Calculated properties

## LiFeI4 (I-4)
TASK results
net spin moment: 0.00 Bohr magnetons per atom

## MnInAl2 (I4/mmm)
DFT-r2SCAN results
net spin moment: 0.79 Bohr magnetons per atom

## LuMgTi4Co6 (I4/mmm)
DFT-PBEsol results
net spin moment: 0.02 Bohr magnetons per atom

## isoferroplatinum (FePt3)
DFT-HSE06 results
remark: not the ground state
net spin moment: 1.33 Bohr magnetons per atom
measured: FePt3 (disordered fcc, Fm-3m): saturation moment per atom = 1 μB (disordered by cold working, low temperature)

## Mn2Ge (P6_3/mmc), +0.5% (0001) biaxial strain
WC results
net spin moment: 1.78 Bohr magnetons per atom

## Hf2CrN3 (Immm), +1.5% biaxial strain in the (001) plane, other dimensions held
DFT-r2SCAN results
net spin moment: 0.44 Bohr magnetons per atom

## CuCo5 (P-62m)
WC results
net spin moment: 1.34 Bohr magnetons per atom

## HfNb2Mn3 (P4/mmm)
DFT-PBEsol results
net spin moment: 0.04 Bohr magnetons per atom